Calculated properties

TPSS gives Ba3CaHf2S8 [P-3m1] a calculated smallest direct gap of 2.423 eV. MACE-MPA-0 (machine-learned potential) predicts that Na6HgSn2 [C2/m] (remark: doubtful: it relaxed to a cell whose proportions differ from the given one's by over 8%) has a compression modulus of 20 GPa. DFT-PBEsol predicts that VNi [P4/mmm] has a frequency of the lowest Γ-point optical mode (negative values denote imaginary frequencies) of 207.2 cm⁻¹. DFT-r2SCAN predicts that Sc2SbSe [R-3m] (-2.4% equibiaxial strain in (11-20)) has a cell length a of 3.948 angstrom, a unit-cell parameter c of 19.29 angstrom, a ρ of 5.447 g/cm3, an average nearest-neighbour interatomic distance of 2.740 angstrom, a min. Se–1NN distance of 2.710 angstrom and a maximum distance from Se to its first-shell neighbors of 2.782 angstrom. DFT-r2SCAN gives PdNiInSb [P4mm] a ρ of 9.223 g/cm3, an average nearest-neighbour interatomic distance of 2.598 angstrom, a cell length a of 3.679 angstrom, a unit-cell parameter c of 5.342 angstrom and an average of the 6 shortest interatomic distances from the Sb site of 2.720 angstrom. DFT-HSE06 predicts that TlC4O2F2 [P-1] (ε_[010] = -1.5%, uniaxial) (remark: doubtful: it relaxed to a cell whose proportions differ from the given one's by over 8%) has a calculated band gap of 4.43 eV. WC predicts that indium(I) selenide [P-3m1] has a volume per atom of 27.2 A^3/atom. DFT-PBEsol gives MgAl2B6 [P6/mmm] a formation energy of -0.13 eV atom⁻¹.